When Ni<sub>2</sub>RhPtSi<sub>2</sub> (space group #99) is calculated with r²SCAN (remark: metallic, and in good metals electrons carry most of the heat), the bulk over shear modulus is 2.87, the longitudinal sound speed is 5.71 km/s, the transverse sound speed is 2.79 km/s, the mean sound speed is 3.13 km/s, the Debye temperature is 404 K and the minimum lattice thermal conductivity is 1.2 W/(m K).

When CrNi (space group #123) is calculated with r²SCAN (remark: metallic, and in good metals electrons carry most of the heat), the bulk over shear modulus is 1.52, the longitudinal sound speed is 6.16 km/s, the transverse sound speed is 3.65 km/s, the mean sound speed is 4.04 km/s, the Debye temperature is 530 K and the minimum lattice thermal conductivity is 1.5 W/(m K).